Calculations on Cs2PdHgBr6 in I4/mmm with r²SCAN yield an a of 7.906 Å and a cell length c of 11.14 Å. Calculations on RuRhAl2 in #123 with SG4 yield a volume of 13.1 Å³/atom. With MACE-MPA-0 (machine-learned potential), we obtain for Au2Cu8Ge in #12 a polycrystalline shear modulus in the Voigt-Reuss-Hill approximation of 28.17 GPa, a VRH-averaged elastic modulus E of 78.07 GPa, a Poisson's ratio from the Hill-averaged bulk and shear moduli of 0.385, a longitudinal sound velocity v_l (polycrystalline) of 3.828 km s⁻¹, a shear sound speed (polycrystalline) of 1.653 km s⁻¹ and a Debye temperature Θ_D from the average sound velocity of 229.2 K. Calculations on Fe4PdNi5 in #47 with PBEsol yield a ΔE_f of -0.03 eV atom⁻¹. Calculations on CaY2Se4 in P2/m with DD-RSH-CAM yield a theoretical widest DOS gap near the Fermi level E_F of 2.390 eV and a theoretical E_LUMO − E_HOMO of 2.390 eV. With optB86b-vdW, we obtain for a two-dimensional crystal of CaZnAsCl in #166 (1 layer) an ionisation energy of 4.98 eV. Calculations on ZrRuIrAl in #216 with SG4 (remark: doubtful: the gap is so narrow that the bands may be crossed or inverted) yield a theoretical E_g (direct) of 0.189 eV. Calculations on the (101) surface of Zr4PtGa in P4/mcc (8.4 Å film) with HSE06 yield a N(E) within ~0.2 eV of E_F of 0.653 states/eV per atom.